PBEsol gives α-Cr a bulk elastic modulus of 285 GPa. In the lab, it shows a bulk modulus of 160 GPa (298 K).

MACE-MPA-0 (machine-learned potential) gives tetragonal ordered Sr0.8Ca0.2O (space group I4/m) a formation energy of -2.9 eV per atom.

r2SCAN predicts that ZrWSn2S8 (space group C2/m) has a ρ_calc of 4.518 g/cm³, an average nearest-neighbor distance of 2.482 Å, an a-axis lattice constant of 12.68 Å, a unit cell dimension b of 7.438 Å, a c of 7.156 Å and a ∠(a, c) of the conventional cell of 123.1 degrees.

rev-vdW-DF2 predicts that monoclinic VCdI4 (space group C2/m) (remark: doubtful: the gap is so narrow that the bands may be inverted) has a conduction-band effective mass of 0.44 m0.

AM05 gives tetragonal CaAgTeF (space group P4/nmm) (+0.5% uniaxial strain along [001]) (remark: doubtful) a hole effective mass mh* harmonically averaged over directions of 0.416 m0.

PBEsol gives tetragonal Ba6MgCu (space group I4/mmm) a D(E) averaged from about 0.2 eV below to about 0.2 eV above EF of 1.304 states/eV per atom, an arithmetic mean of the Voigt and Reuss shear moduli of 8.52 GPa, a Young's modulus (Voigt–Reuss–Hill average) of 20.84 GPa, a C11 of 22.35 GPa, a C12 of 9.88 GPa and a C13 of 6.93 GPa.

r2SCAN predicts that σ-Ta2Al (space group P42/mnm) (+3.6% biaxial strain in the (110) plane) has an a-axis lattice constant of 9.966 Å, a c of 5.383 Å, a ρ_calc of 12.10 g/cm³, an average nearest-neighbor distance of 2.698 Å, a shortest Ta–neighbor distance in the first coordination shell of 2.658 Å and a maximum first-shell Ta–neighbour separation r_max of 3.448 Å. In experiments on unstrained Ta2Al (Nb2Al type, P42/mnm), a = 9.828, c = 5.232 Å. In experiments on unstrained Ta2Al (P42/mnm), the density is 12.774 g/cm³ (X-ray).

MACE-MPA-0 (machine-learned potential) gives CsMnFeCl6 (space group P-31c) (remark: not the ground state) an average volume per atom of 33 Å³/atom.